Computed values

compound & space group & system & functional & remark & result \\
\hline
AlTi & P4/mmm, no. 123 & S bound to the Ti vacancy, S coordination: 4 Ti + 8 Al & PBEsol on rescaled r2SCAN geometries & not checked against measurements; run without spin, though r2SCAN would give the crystal moments & interstitial S–vacancy binding energy without zero-point correction (positive = attractive) 2.24 eV; S–vacancy binding energy (relative to interstitial S, positive for attraction, with r2SCAN ZPE correction) 2.28 eV \\
gas-phase dissociative electron attachment e⁻ + Zn(CH2Ph)Cl → ZnCl + CH2Ph⁻ & - & - & ωB97M-V//ωB97X-D3(BJ) & not checked against measurements & thermochemical threshold Eth(0 K) 1.77 eV \\